Computed values

formula & symmetry & case & theory & remark & formation energy E$_{f}$ [eV] \\
\hline
TiZrCN & R3m & neutral C vacancy, 28-atom cell, from the pure elements & GGA-PBEsol & - & 1.05 \\
tetragonal Rh$_{2}$LaSrN$_{2}$ & P-4m2 & V$_{N}^{0}$, 24-atom cell, from the pure elements & r²SCAN & doubtful & 3.11 \\
monoclinic Hf$_{5}$ScN$_{6}$ & C2/m & Sc$_{Hf}^{0}$ (site 1 of 3), 36-atom cell, from the pure elements & HSE & doubtful: it includes the strain energy of another functional's geometry & -1.02 \\
cubic Zn$_{4}$ScLa & F-43m & Sc$_{La}^{0}$, 24-atom cell, from the pure elements & MS0 & doubtful: it includes the strain energy of another functional's geometry & -0.01 \\